Simulation summary

Formula, System, Theory, Remark, Backward barrier from the adsorbed product state [eV]
SiO2(0001) (α-quartz) with a surface hydroxyl density of 9.7 nm⁻² in the form of geminal silanols, "etch step (*O)2Si(OH)2 + HF(g) + NH3(g) → (*O)2SiF(OH) + H2O(g) + NH3(g) (HF replacing OH, with NH3 as the proton's relay), lateral cell area of 1.44 nm²", HSE06-D3(BJ)//r2SCAN+rVV10, r2SCAN+rVV10 missed its lab check on barriers; a barrierless path may exist; a higher saddle may lie on the way; the saddle covers only a later part of the step; the saddle covers only part of the step; the saddle may be that of another motion, 0.30